DFT results

Within r2SCAN meta-GGA, Au4Pb [I4/mmm] is found to have a ρ_calc of 13.65 g/cm3, a ⟨dNN⟩ of 2.756 angstrom, an a of 6.857 angstrom and a mean bond length between the Pb site and its 8 nearest neighbours of 3.059 angstrom.
Mg3Hg4Se7 [R3m] (R3m order with 43% unlike pairs) was studied in HSE06 hybrid DFT, where its ρ_calc equals 6.025 g/cm3, its ⟨dNN⟩ equals 2.616 angstrom, its a equals 4.314 angstrom and its c-axis lattice parameter equals 73.28 angstrom.